## reaction AlH(iPr-amd)* → Al(iPr-amd)* + H* on Al/Co-terminated CoAl(110), iPr-amd: N,N'-diisopropylacetamidinate
harmonic transition-state theory on r²SCAN+rVV10//rev-vdW-DF2 results
remark: the same calculation in rev-vdW-DF2 missed its lab check on barriers; the program warned about an electronic state; the slab's lower magnetic state isn't used
log10 of the forward rate constant in s⁻¹ (200 °C): 13.0
log10 of the forward rate constant in s⁻¹ (300 °C): 13.1
log10 of the forward rate constant in s⁻¹ (400 °C): 13.1
log10 of the backward rate constant in s⁻¹ (300 °C, per site at unit coverages): 12.5

## formation of TiHF* and an adsorbed nitrogen atom from TiHNF* on nitrogen/titanium-terminated TiN(100)
RPBE//rev-vdW-DF2 results
remark: this method puts whole depositions too far uphill
reaction energy (each species adsorbed separately): 2.93 eV